Gd2 Ge2 Pb1 [P4/mbm] | r2SCAN | E_f -0.7 eV/atom
Cs2 In1 O3 Rb1 [C2/m] | HSE06 | calculated VBM–CBM gap 3.6 eV
Bi3 Br1 Cl2 Te3 [P31m] | r2SCAN+D3 | atomic volume 34 A^3/atom
GaGe2Br7 [P-1], gap: HSE06, wavelength: 589, thickness: 500 | r2SCAN+D4 with independent particles and HSE06's gap, at 589 nm | refractive index at 589 nm (for photon energies below the direct gap) 2.17 | Δn at 589 nm (for hν < direct Eg) 0.076
AcCuSn [P-6m2] | r2SCAN | density ρ 8.27 g/cm^3 | atomisation energy per atom 4.16 eV/atom | electronic density of states at the Fermi level N(EF) 0.518 per eV per atom
Fe3 Li2 Mo1 O8 [C2] | r2SCAN+U | magnetization M 0.1 μB/atom
K1 Mn1 Sc1 Se3 [Cmcm] | r2SCAN+rVV10 | atomic volume 25 A^3/atom
Ir2 Np1 Si2 [I4/mmm] | r2SCAN (remark: the magnetic order is undecided) | magnetization M 0.0 μB/atom